| Formula | Space group | Case | Functional | Mobility of electrons in the photodiode [cm²/(V s)] | Mobility of holes in the photodiode [cm²/(V s)] |
|---|---|---|---|---|---|
| BiSbSe$_{3}$ | Pnma | - | AMSET (on HSE06's bands) | 47.5 | 7.9 |
| ordered CuIn$_{0.5}$Ga$_{0.5}$Te$_{2}$ | I-4 | - | AMSET (on r2SCAN's bands) | 3679.9 | 183.2 |
| Al$_{3}$BC$_{3}$ | P6$_{3}$/mmc | - | AMSET (on r2SCAN's bands) | 124.7 | 46.6 |
| AgCdGaTe$_{3}$ | Cc | wavelength: 980, thickness: 1000, diameter: 20, bias: 1, gap: HSE06, bands: hse06 | AMSET (on HSE06's bands) | 979.1 | 144.4 |